crystal & space group & method & remark & energy of mixing from K2BaMo2O8 and K2BaW2O8 in the R-3m structure [meV/atom] \\
\hline
BaK$_2$MoO$_8$W & R3m, no. 160 & optB86b-vdW & doubtful: it includes the strain energy of another functional's geometry & 0.152 \\